r2SCAN on r2SCAN+rVV10 geometries gives the reaction Si-O + HCl → Si-Cl + H-O of one molecule with one Si-O bond in non-crystalline silicon oxycarbide containing 9 atom % C but no H (simulation cell Si42C10O64) (at one 1.65 Å bond picked for a low transition state, with the attacked Si bonded to 3 O and 1 C, and the leaving O to 2 Si at an angle of 92° to the bond) (remark: not checked against measurements; the glass is a bond-switching model) an energy of the molecule beside the bond before it reacts (relative to the free gas and the empty glass) of -0.31 eV.